Simulation summary

low-density a-InGaZnO4 (ρ = 5.53 g/cm³), O atom (bonded to 1 In, 2 Ga and 1 Zn; 3.07 Å from the defect) at interstitial H (charge +1; as a hydroxyl; nearest metals Zn at 2.4 Å, Ga at 2.6 Å, Ga at 2.6 Å, In at 3.1 Å and Zn at 3.2 Å) / DFT (r2SCAN) (remark: such values missed their lab check; a learned potential made the glass) / ¹⁷O quadrupolar coupling constant C_Q: -2.91 MHz / EFG asymmetry parameter η: 0.37